DFT results

- Co3Cu [P-6m2, #187]: vdW-DF-cx formation enthalpy 0.07 eV/atom
- ScGa2PO7 [Cm, #8]: GGA-PBEsol (remark: doubtful: it includes the strain energy of another functional's geometry) formation enthalpy -2.40 eV/atom